Calculated properties

Task: estimate the BLYP result for Hf3Ir3Co3Al2In in Imm2.
Answer: average DOS within approximately ±0.4 eV of the Fermi level 0.445 states/eV per atom, spin polarisation near the Fermi level 28.47 % and maximum spin magnetic moment on a single atom 0.947 μ_B